Mo$_{2}$SSe$_{3}$ (Cm), 2D sheet, 1 ML by optB88-vdW -> electron effective mass m* 0.57 m_0
zinc-blende CdS (F-43m) by HSE06@PBE -> theoretical VBM–CBM gap 2.10 eV; vs expt.: band gap = 2.42 eV (sphalerite, 298 K)
ScAl$_{2}$InO$_{6}$ (R3) by DFT-PBEsol -> volume per atom 10.0 Å^3/atom
zincblende SiGe by DFT-PBEsol -> volume per atom 21.9 Å^3/atom
NaSr$_{3}$IrO$_{6}$ (R$\bar{3}$c) by PW91 -> theoretical VBM–CBM gap 0.00 eV
SrMn$_{2}$P$_{2}$ (P$\bar{3}$m1) by rSCAN -> density of states within about 0.4 eV of the Fermi energy 0.609 states/eV per atom, spin polarisation near the Fermi level -5.05 %, highest spin moment of any atom 2.551 Bohr magnetons
MoSeS (P$\bar{3}$m1), Sb$_{\mathrm{Se}}$ defect (site 1 of 2), Sb doping level: 8.33% by r²SCAN+D3(BJ) -> total magnetic moment per cell 0.996 Bohr magnetons, highest spin moment of any atom 0.141 Bohr magnetons
WMoTe$_{4}$ (P$\bar{6}$m2), P$_{\mathrm{Te}}$ defect (next to 3 Mo), 1 in every 16 substituted by rVV10 -> lattice constant a 3.587 Å, c 14.09 Å, average distance from the dopant site to its 3 nearest neighbors 2.421 Å, atomic volume change ΔΩ/Ω$_{0}$ -1.526 %
Ruddlesden-Popper Ba2ZrO4 (I4/mmm), (001) surface, 6.7 Å film by MACE-MPA-0 (machine-learned potential) -> surface energy 0.59 J/m^2
alpha-Na$_{2}$MoO$_{4}$, Vac$_{\mathrm{Na}}^{0}$ defect, supercell of 28 atoms by DFT (r2SCAN) -> total magnetic moment per cell 1 Bohr magnetons, highest spin moment of any atom 0.113 Bohr magnetons
Sb$_{2}$SeTe$_{2}$ (R$\bar{3}$m) by PET-OMat-S+D3(BJ) (machine-learned potential) -> volume per atom 29.9 Å^3/atom
PdNi (R$\bar{3}$m), Al$_{\mathrm{Ni}}$ defect, Al doping level: 12.5% by DFT (LDA) -> density of states within about 0.4 eV of the Fermi energy 1.318 states/eV per atom, spin polarisation near the Fermi level -43.36 %, total magnetic moment per cell 5.295 Bohr magnetons, highest spin moment of any atom 0.685 Bohr magnetons
Ti2N2O (Cc), (010) surface, 10.3 Å film by PBE+U (remark: doubtful: it includes the strain energy of another functional's geometry) -> surface energy 1.33 J/m^2
ScGaN2 (R-3m), Si substituting for N, 1 in 14 by WC (remark: doubtful) -> total magnetic moment per cell 0.289 Bohr magnetons, highest spin moment of any atom 0.073 Bohr magnetons
In$_{4}$GaAlP$_{6}$ (Pm), H$_{\mathrm{i}}^{0}$ defect, supercell of 24 atoms by DFT-PBEsol -> theoretical largest eigenvalue gap in the neighborhood of the Fermi level 0.621 eV, theoretical gap between the highest occupied and lowest unoccupied levels 0.000 eV
HfTa$_{2}$C$_{3}$(10$\bar{1}$0) (P$\bar{3}$m1), 11.1 Å thick film by DFT-PBE -> surface energy 3.65 J/m^2